{"compound": "niobium vanadium silicide NbVSi4", "space_group": "P6_422", "method": "r2SCAN", "rigidity modulus [GPa]": 151, "tensile modulus [GPa]": 354}
{"compound": "antifluorite Mg2Pb", "method": "r²SCAN+rVV10", "rigidity modulus [GPa]": 33, "tensile modulus [GPa]": 80, "expt.": "shear modulus 28.3 GPa, Young's modulus 68.2 GPa"}
{"compound": "mercury palladium sulfide HgPd3S4", "space_group": "Pm-3n", "method": "r2SCAN", "rigidity modulus [GPa]": 27, "tensile modulus [GPa]": 74}
{"compound": "cryolite-type Na3YBr6", "method": "PBE", "rigidity modulus [GPa]": 6.9, "tensile modulus [GPa]": 18}
{"compound": "HfZrBe2B2", "space_group": "Pmmm", "method": "r2SCAN", "rigidity modulus [GPa]": 150.1, "tensile modulus [GPa]": 350}
{"compound": "barium lead fluoride BaPbF4", "space_group": "R-3m", "method": "r2SCAN", "rigidity modulus [GPa]": 24, "tensile modulus [GPa]": 65}
{"compound": "Pb2ThO4", "space_group": "I4/mmm", "method": "r²SCAN+rVV10", "rigidity modulus [GPa]": 36, "tensile modulus [GPa]": 88}
{"compound": "Y2ScB4N", "space_group": "P63/mmc", "method": "r2SCAN", "rigidity modulus [GPa]": 157, "tensile modulus [GPa]": 363}
{"compound": "ScO", "space_group": "Fm-3m", "method": "PBE", "rigidity modulus [GPa]": 98, "tensile modulus [GPa]": 248}
{"compound": "VRh2Pd2", "space_group": "Cmmm", "method": "r2SCAN", "rigidity modulus [GPa]": 108, "tensile modulus [GPa]": 278}
{"compound": "Tl3SbTeSe2", "space_group": "Cm", "method": "r²SCAN+rVV10", "rigidity modulus [GPa]": 10, "tensile modulus [GPa]": 25}
{"compound": "LaF3", "space_group": "P63/mmc", "method": "r2SCAN", "rigidity modulus [GPa]": 35, "tensile modulus [GPa]": 96, "expt.": "LaF3 (P-3c1): shear modulus 46 GPa, Young's modulus 120 GPa"}
{"compound": "aluminum chromium oxide Al3CrO6", "space_group": "R-3", "method": "r²SCAN+U", "rigidity modulus [GPa]": 151.7, "tensile modulus [GPa]": 379}
{"compound": "Lu2CoCrO6", "space_group": "P21/c", "method": "r²SCAN+U", "rigidity modulus [GPa]": 108, "tensile modulus [GPa]": 276}
{"compound": "lanthanum iridium silicide LaIrSi", "space_group": "P2_13", "method": "PBE", "rigidity modulus [GPa]": 19.2, "tensile modulus [GPa]": 54}
{"compound": "intermetallic Ta3W5Ni4", "space_group": "P4/mmm", "method": "r2SCAN", "rigidity modulus [GPa]": 115, "tensile modulus [GPa]": 303}
{"compound": "PbMgGe2O6", "space_group": "P-3", "method": "r²SCAN+rVV10", "rigidity modulus [GPa]": 45, "tensile modulus [GPa]": 109}
{"compound": "PdPt4Ga3", "space_group": "Cmmm", "method": "PBE", "rigidity modulus [GPa]": 53, "tensile modulus [GPa]": 145}
{"compound": "nickel zinc germanide NiZnGe", "space_group": "Pnma", "method": "r2SCAN", "rigidity modulus [GPa]": 50, "tensile modulus [GPa]": 133}
{"compound": "SrCaZn2Ga2", "space_group": "P-3m1", "system": "no spin", "method": "r2SCAN", "rigidity modulus [GPa]": 38, "tensile modulus [GPa]": 91}
{"compound": "yttrium osmium boride YOs4B4", "space_group": "P4_2/nmc", "method": "PBE", "rigidity modulus [GPa]": 101, "tensile modulus [GPa]": 270}
{"compound": "chromium manganese boride Cr5MnB4", "space_group": "P4/m", "method": "PBE", "rigidity modulus [GPa]": 201, "tensile modulus [GPa]": 488}
{"compound": "CrH2", "space_group": "Fm-3m", "system": "no spin", "method": "PBE", "rigidity modulus [GPa]": 103, "tensile modulus [GPa]": 264}
{"compound": "beryllium manganese aluminum oxide BeMnAlO4", "space_group": "P2_1", "method": "r²SCAN+U", "rigidity modulus [GPa]": 103, "tensile modulus [GPa]": 266}
{"compound": "Ta2VPN", "space_group": "Cmcm", "method": "r2SCAN", "rigidity modulus [GPa]": 118, "tensile modulus [GPa]": 305}
{"compound": "europium palladium antimonide EuPdSb", "space_group": "Pnma", "method": "r2SCAN", "rigidity modulus [GPa]": 37, "tensile modulus [GPa]": 95}
{"compound": "Li2CN2", "space_group": "I4/mmm", "method": "r2SCAN", "rigidity modulus [GPa]": 15, "tensile modulus [GPa]": 42}
{"compound": "TbMnSi2", "space_group": "Cmcm", "method": "PBE", "rigidity modulus [GPa]": 73.9, "tensile modulus [GPa]": 184}
{"compound": "Gd2S3", "space_group": "Pnma", "method": "r²SCAN+rVV10", "rigidity modulus [GPa]": 43, "tensile modulus [GPa]": 110}
{"compound": "Th2ZnAl3", "space_group": "P6/mmm", "method": "r2SCAN", "rigidity modulus [GPa]": 61, "tensile modulus [GPa]": 148}
{"compound": "TaMo3B2C2", "space_group": "Amm2", "method": "r2SCAN", "rigidity modulus [GPa]": 213, "tensile modulus [GPa]": 526}
{"compound": "PbVO3", "space_group": "P4mm", "method": "r2SCAN", "rigidity modulus [GPa]": 45, "tensile modulus [GPa]": 109}